First-principles data

* MgO (space group Fm-3m), N on O's site next to Na on Mg's site, charge -1, spin 1/2, about C4v symmetry: PBEsol on HSE06 geometries summed spin population Σρ(Mg) 0.04 electrons, summed spin population Σρ(N) 0.75 electrons, summed spin population Σρ(Na) 0.03 electrons, summed spin population Σρ(O) 0.18 electrons
* alpha-quartz silicon dioxide, Mg-for-Si substitution paired with a Mg-for-Si substitution, -1 charge state, S = 1/2, symmetry close to C1: DD-PBE0 on HSE06 geometries summed spin population Σρ(Mg) 0.00 electrons, summed spin population Σρ(O) 1.00 electrons, summed spin population Σρ(Si) 0.00 electrons
* baddeleyite (zirconium oxide), Mg-for-Zr substitution paired with an Y-for-Zr substitution, 0 charge state, S = 1/2, symmetry close to C1: HSE summed spin population Σρ(Mg) 0.00 electrons, summed spin population Σρ(O) 1.01 electrons, summed spin population Σρ(Y) 0.00 electrons, summed spin population Σρ(Zr) -0.01 electrons